Computed values

Crystal, Symmetry, Theory, Density [g/cm³], Cohesive energy [eV/atom], States at Fermi level [per eV per atom]
Be2RhTi, "Fm-3m, cubic", DFT-r2SCAN, 6.20, 4.93, 0.346